Computed values

[DD-PBE0] SiC2N4 (Pn-3m, cubic), +1.2% equibiaxial strain in (111) (remark: doubtful: the step to a band edge, which was taken from another method's bands, may not hold here): calculated bandgap energy = 7.27 eV
[DFT (r2SCAN)] LiRhS2 (R-3m, rhombohedral): electron effective mass = 0.74 m₀